Simulation summary

Q: What does DFT (r2SCAN) give for BAs (space group F-43m) (pure shear stress on the (001) plane in the [110] direction)?
A: The minimum phonon frequency over q-points commensurate with a small supercell at a shear strain of 24.5% (excluding acoustic modes at Γ, imaginary given as negative) is 4.21 THz.

Task: estimate the B3LYP-D4/C-PCM result for the aqueous-phase H2O2 oxidation of the Si(OH)3-SiH2F cluster model of Si at its Si-Si bond (3 additional explicit water molecules, 1 M etchant, stepwise oxidation) (remark: this method missed its lab check).
Answer: rise in G at 25 °C evaluated between the same two points as the ωB97M-V barrier 57.9 kJ/mol

Q: What does hybrid DFT (HSE06) give for an added F atom (bonded to 1 Si at 1.61 Å; 0.6 Å into the amorphous SiO2 from the interface) at a Si dangling bond (backed by three Si, a model of the Pb1 centre) with added F (charge 0; at the interface) in a stack of (001)Si/SiO2 structure (remark: one small model of the interface)?
A: The ground-state intrinsic atomic orbital charge q_IAO of F is -0.54 e.

Q: What does DFT (r2SCAN) give for one impact of a neutral 50 eV Ar atom on Si(100)-(2×1) with Cl-saturated dimers (1 Cl on each dimer Si) (incident at 55° from the normal, on a line that passes 0.91 Å from Cl 1.9 Å above the top and 1.65 Å from Si 1.2 Å below the top, slab at 0 K, at the moment of the greatest force on the projectile) (remark: not checked against measurements; one trajectory, not a mean)?
A: The potential energy U, with U = 0 for the slab at rest and the projectile infinitely far away is 17.17 eV.

Task: estimate the DFT (r2SCAN) result for an O atom (bonded to 1 Ga and 3 Zn; 3.65 Å from the defect) at interstitial H (charge +1; as a hydroxyl; nearest metals Ga at 2.4 Å, Ga at 2.5 Å, Zn at 2.8 Å, In at 3.4 Å and Zn at 3.5 Å) in amorphous In-Ga-Zn-O (In:Ga:Zn = 1:3:6) (remark: such values missed their lab check; a learned potential made the glass).
Answer: nuclear quadrupole coupling constant C_Q of ¹⁷O -2.93 MHz and electric field gradient asymmetry parameter 0.36

Task: estimate the ωB97M-V//r2SCAN+rVV10 result for the reaction La(NMe2)* + 2 Cl* → La vacancy + LaCl2(NMe2)(g) at a top La atom (originally bonded to 8 Cl) on LaCl3(10-10) slab (1.96 nm² surface cell) (remark: not checked against measurements).
Answer: desorption energy of the volatile etch product 5.25 eV

Q: What does PBEsol on r2SCAN geometries give for the W_Ru defect in Ru2Al3 (space group I4/mmm) (remark: not checked against measurements)?
A: The heat of solution of tungsten (references: bulk W and bulk Ru) is 2.33 eV.

Q: What does rev-vdW-DF2 give for an ordered monolayer of the carboxylic acid C5H10O2 (R-COOH → RCOO* + H*, R = butyl, H* on a surface anion) on bare β-Ga2O3(010) (1.46 molecules per nm², 1 per cell) (remark: this kind of calculation missed its lab check; such tilts were far too large)?
A: The chain tilt angle from the surface normal is 99 deg.

Task: estimate the r2SCAN+rVV10//rev-vdW-DF2 result for the reaction Si3H8* + F* -> SiH3SiH2SiH2* + HF* on silicon-terminated Mo3Si(110) precovered with 14.8 F/nm² (surface cell area 1.35 nm²) (remark: the same calculation in rev-vdW-DF2 missed its lab check on clean surfaces' barriers; the surface itself rearranges; the layer rearranges into a lower form than its reference; it may split as it lands; the layer has a lower arrangement that the search missed; the barrier may be too high, as the path starts above the reactants' lowest state; the layer rearranges into a higher form than its reference, and a lower one may exist; may include a further rebuilding of the surface).
Answer: reaction barrier referenced to the separately adsorbed reactants 2.29 eV

Task: estimate the HSE06 on r2SCAN+rVV10 geometries result for t-phase ZrO2 (P42/nmc) with 6.25% Tb (cation-site basis) and 1.56% compensating O vacancies (O-site basis) (relaxed lattice parameters and positions (zero stress), one Zr30Tb2O63 SQS, no configurational averaging) (remark: not checked against measurements; 4f levels left out).
Answer: HOMO energy relative to the polar Pca2_1 phase, anion-aligned -0.14 eV and CBO with respect to the polar Pca21 phase, aligned at the anions 0.48 eV

Task: estimate the TASK on r2SCAN+rVV10 geometries result for a short-circuited W(110)/ZrO2(001)/W(110) capacitor with a polar Pca2_1 film (8 cation planes thick, bcc W strained to fit the film, abrupt single-domain model, polarization counted from cubic fluorite, with 1 O added for each outermost cation at its top interface, polarized toward the top interface) (remark: not checked against measurements).
Answer: top-interface CBO shift from the stoichiometric-interface value -0.66 eV

Q: What does rev-vdW-DF2//r2SCAN+rVV10 give for the etch step (*C)CH3 + H(g) → *C• + CH4(g) (H• breaking the last C-C back bond; once the site has reacted with 2 H2) on diamond(100)(2×1) with each dimer atom capped by one H (1.01 nm² surface cell) (remark: not checked against measurements)?
A: The ΔE_ads before reaction (negative if bound) is -0.11 eV, the energy change of reaction, separated reactants to products after desorption is -3.92 eV, the final-state energy before desorption, relative to the separated reactants is -4.07 eV and the E_des(product) is 0.14 eV.

Task: estimate the DFT (r2SCAN) result for interstitial H near the interface of pseudomorphic Ge on Si(001) (6.8 Å into the Si from interface 1, bonded to 2 Si at charge +1, bonded to 1 Si at charge -1) (remark: one site in one model; one charge is only metastable; the same calculation in HSE06 missed its lab check).
Answer: thermodynamic transition level ε(+1/0) relative to the Ge valence band maximum -0.28 eV, thermodynamic transition level ε(+1/-1) relative to the Ge valence band maximum -0.36 eV and thermodynamic transition level ε(0/-1) relative to the Ge valence band maximum -0.43 eV

Q: What does PBEsol on rescaled r2SCAN geometries give for a freestanding 2.28 nm (112) film of Al3Ti (space group I4/mmm) (D0₂₂ structure, 10 atomic layers, 300 K, current along [11-1]) (remark: not checked against measurements; functionals differ widely on its moments)?
A: The width-normalised ballistic conductance for a chemical potential shift of -0.2 eV is 12.8 G₀/nm, the width-normalised ballistic conductance for a chemical potential shift of -0.1 eV is 11.3 G₀/nm, the width-normalised ballistic conductance for a chemical potential shift of +0.1 eV is 10.4 G₀/nm and the width-normalised ballistic conductance for a chemical potential shift of +0.2 eV is 9.29 G₀/nm.

Q: What does HISS give for the Ge_Hf defect in ordered Hf0.5Zr0.5O2 (space group Pc) (total spin moment of 1 μB in the +1 charge state and 0 μB in the 0 charge state) (remark: the carrier changes its orbital on the way; the host also self-traps holes; such barriers missed their lab check, and real ones can be far lower)?
A: The Eb (Marcus), hole capture, q = 0 is 0.02 eV.

Task: estimate the harmonic transition-state theory on rev-vdW-DF2 result for the reaction AlI3* → AlI2* + I* on Al/Sc-terminated Al3Sc(111) precovered with 2.5 (MeCp) per nm² (surface cell area 2.03 nm²) (remark: this method missed its lab check on clean surfaces' barriers; the surface itself rearranges; may include a further rebuilding of the surface; may be too fast, as any rise to the separated fragments isn't counted).
Answer: log10 of the reactive sticking coefficient at 300 °C, neglecting site blocking by the layer 0.0

Task: estimate the RPBE result for diffusion of the substitutional P–V_Rh complex along the [1-10]-axis Σ3 (112) symmetric tilt grain boundary of RhAl (CsCl type) (remark: not checked against measurements).
Answer: point-defect segregation energy from bulk RhAl (negative if exothermic) -1.54 eV

Task: estimate the RPBE on r2SCAN geometries result for interstitial Li in amorphous MoN (largest interstitial voids as initial sites, relaxed, arithmetic mean over sites) (remark: the same calculation in r2SCAN missed its lab check; a learned potential made the glass; the glass settled further at some sites; single hops understate the barrier to diffusion).
Answer: minimum migration energy for one hop 0.88 eV and solution energy at the transition state of the lowest-barrier hop (bulk Li reference) 0.15 eV

Task: estimate the r2SCAN ΔSCF on HSE06 geometries result for a Ga atom (bonded to 1 S at 2.28 Å and 3 As at 2.49 to 2.54 Å; bonded to the added S; 2.5 Å into the In0.5Ga0.5As from the interface) at an As dangling bond (backed by one As, one Ga and one In) with S in place of the As (charge -2; 1.0 Å into the In0.5Ga0.5As from the interface) in a stack of Al2O3 on In0.5Ga0.5As(001) (As-term.) (remark: atoms' shifts narrowly missed their lab check; one small model of the interface; the alloy is an ordered stand-in; includes a wider rearrangement of the stack).
Answer: Ga 2p binding energy shift with respect to the same atom without the defect -0.56 eV

Task: estimate the HISS result for Al on Si's site with added H near the interface of SiO2 on the polar faces of 4H-SiC (5.9 Å into the 4H-SiC from interface 1, the Si face, (0001), of 4H-SiC against SiO2) (remark: one site in one model; not checked against measurements).
Answer: energy required to remove the H atom to a free neutral atom at fixed defect charge 0 2.29 eV, E_bind relative to an isolated H atom (Fermi energy at the 4H-SiC VBM, positive for exothermic binding) 2.29 eV, binding energy with respect to free atomic hydrogen for a mid-gap Fermi level in 4H-SiC (positive means favourable) 1.22 eV and Eb vs. free H atom (EF = Ec of 4H-SiC, > 0 if bound) -0.61 eV

Task: estimate the DD-PBE0 result for interstitial H in amorphous In-Sn-Zn oxide (In:Sn:Zn = 4:1:1) (150-atom sample no. 5, Fermi level at the conduction band minimum, against ½H2) (remark: a learned potential made the glass; not checked against measurements).
Answer: formation energy at the most stable site in charge state +1 -1.40 eV and minimum formation energy across sites in the -1 charge state, excluding non-hydride configurations at -1 0.70 eV

Q: What does RPBE//rev-vdW-DF2 give for the reaction SiH2I2* → SiH2I* + I* on Si-terminated NbSi2(10-12) precovered with 13.7 Si per nm² (1.53 nm² cell) (remark: the surface itself rearranges; the layer has a lower arrangement that the search missed)?
A: The reverse activation barrier from the separately adsorbed products is 1.62 eV.

Q: What does hybrid DFT (HSE06) give for a nearest-neighbor Al_Ge–N_Ge pair in diamond-cubic Ge (total spin moment of 0 μB in the 0 charge state and 1 μB in the -1 charge state) (remark: one charge is never the lowest (negative U); such values missed their lab check)?
A: The Franck–Condon shift dFC in charge state 0, from the geometry of charge state -1 is 0.56 eV, the mean number of phonons emitted (Huang–Rhys factor) on relaxing in charge state 0 from the charge -1 geometry is 24, the effective harmonic phonon energy of the q = 0 potential energy curve in the 0/-1 configuration coordinate diagram is 24 meV and the effective harmonic phonon energy of the q = -1 potential energy curve in the 0/-1 configuration coordinate diagram is 11 meV.

Q: What does PBE0-D3(BJ) on r2SCAN+rVV10 geometries give for the reaction Si-C + CH3OH → Si-OCH3 + H-C of one molecule with one Si-C bond in Si40C44H60 model of a-SiC:H at 42 at% H (scission of one typical 1.86 Å bond, first shell of attacked Si: 1 H + 3 C, of departing C: 4 Si, Si–C–Si angles involving this bond 95°, 104° and 109°) (remark: the same calculation in r2SCAN+rVV10 missed its lab check on reaction energies; the glass is a bond-switching model)?
A: The overall reaction energy from the free gas molecule and guest-free glass to the product (negative if downhill) is 1.24 eV.